Simulation summary

Q: What does ωB97M-V/SMD//B3LYP-D4 with no outer waters give for [FeF3(H2O)3](aq) (sextet state, octahedral geometry)?
A: The lowest Fe–F Wiberg bond index is 0.41, the largest WBI among the Fe–F bonds is 0.42 and the WBI for the Fe–O_water bond is 0.16.

Q: What does DD-PBE0 on HSE06 geometries give for an interstitial C atom (C_i) in alpha-aluminum oxide (space group No. 167) (charge +3, spin 1/2, about C1 symmetry, nucleus: Al with 6 O at 1.75 to 2.17 Å, 2.43 Å from the atom with the most spin) (remark: a lower, rearranged state exists)?
A: The ²⁷Al nuclear quadrupole coupling constant (NQCC) is 4.22 MHz and the net spin within the atom's Voronoi cell is 0.005 electrons.

Q: What does scalar-relativistic PBE0 give for a free pair of neutral calcium and indium atoms (most stable electronic state found, E = 0 for the dissociated atoms) (remark: not checked against measurements)?
A: The E_int at R = 1.2 Å is 71.02 eV, the E_int at R = 1.3 Å is 49.34 eV, the E_int at R = 1.4 Å is 34.47 eV, the E_int at R = 1.5 Å is 24.18 eV, the E_int at R = 1.6 Å is 17.09 eV and the E_int at R = 1.8 Å is 8.647 eV.

Q: What does DFT (PBEsol) give for the band of the bend of OH bonded to Hf (2 modes per cell) at the reacting site after the step Hf-O-H* + SiH3(NiPr2) → Hf-O-SiH3* + HNiPr2 (earlier: HfCl4 binds at O-H and loses Cl as HCl, then H2O replaces the grafted group's Cl with OH, releasing HCl (three times)) on α-cristobalite SiO2(101) slab bearing 4.9 single silanols (≡Si-OH) per square nanometer of surface (cell area 1.6 nm²) (remark: not checked against measurements; the product may have lower forms; less sure, as it couples to atoms that were held; rough, from few k-points)?
A: The IR band intensity per simulation cell (sum over both field directions parallel to the surface) is 610 km/mol.

Task: estimate the RPBE//rev-vdW-DF2 result for hydrogenation of the surface acac ligand to Hacac* by NH3*, leaving NH2*, on Co(0001) (Hacac: acetylacetone (enol), acac: acetylacetonate) (remark: not checked against measurements).
Answer: reaction energy with each species adsorbed separately 0.73 eV

Q: What does scalar-relativistic CCSD(T) give for a free pair of neutral helium and sulfur atoms (most stable electronic state found, E = 0 for the dissociated atoms) (remark: not checked against measurements)?
A: The E_int at R = 0.25 Å is 536.5 eV, the E_int at R = 0.3 Å is 383.1 eV, the E_int at R = 0.35 Å is 281.6 eV, the E_int at R = 0.4 Å is 208.5 eV, the E_int at R = 0.45 Å is 154.7 eV and the E_int at R = 0.5 Å is 114.9 eV.

Q: What does rev-vdW-DF2 give for Ti(CH3)Cl* on Si-terminated C54-TiSi2(111)?
A: The Bader net charge Q_ads is 0.12 e, the Δφ on adsorption at 1.36 nm² per adsorbate is 0.14 eV and the highest harmonic vibrational frequency of the adsorbate is 3013 1/cm.

Q: What does rev-vdW-DF2 give for CH3F(a) → CH3(a) + F(a) on the Rh(211) facet (remark: this method missed its lab check)?
A: The energy barrier for the surface reaction from the adsorbed initial state is 0.96 eV and the apparent activation barrier, referenced to the gas-phase reactant is 0.61 eV.

Q: What does PBEsol on r2SCAN+rVV10 geometries give for a self-standing CeO2(110) film of 12 cationic layers derived from the bulk Fm-3m fluorite structure (zero adsorbate coverage) (remark: not checked against measurements)?
A: The surface energy (mean of both faces) is 1.15 J m⁻², the energy relative to the bulk cubic (fluorite, Fm-3m) phase is 249.9 meV per cation and the absolute difference in E_vac between the top and bottom surfaces is 0.00 eV.

Q: What does LAK on r2SCAN geometries give for a Ga atom (bonded to 4 O; 3.22 Å from the defect) at an O vacancy holding one H (charge +1; as H on metal; the missing O was bonded to 1 In, 1 Ga and 1 Zn; nearest metals Ga at 1.8 Å, Zn at 1.9 Å, In at 2.2 Å, Zn at 3.2 Å and Ga at 3.2 Å) in melt-quenched amorphous InGaZnO4 (quench rate 270 K/ps) (remark: such values missed their lab check; a learned potential made the glass)?
A: The ⁷¹Ga C_Q is -12.2 MHz.

Task: estimate the rev-vdW-DF2//r2SCAN+rVV10 result for the reaction F(g) → F(surface) on Ru(0001) + 5.3 F/nm² (adsorbed on the bare surface) (0.76 nm² surface cell) (remark: r2SCAN+rVV10 missed its lab check).
Answer: mean ΔE_rxn from zero up to this coverage -4.25 eV

Q: What does scalar-relativistic r2SCAN give for an isolated pair of neutral Ti and I atoms (lowest electronic state found, classical scattering by the repulsive part of the potential, Ti striking I at rest, by laboratory energy) (remark: not checked against measurements)?
A: The elastic stopping cross section at 138 eV is 266 eV Å², the elastic stopping cross section at 413 eV is 482 eV Å², the elastic stopping cross section at 1377 eV is 812 eV Å² and the elastic stopping cross section at 4132 eV is 1240 eV Å².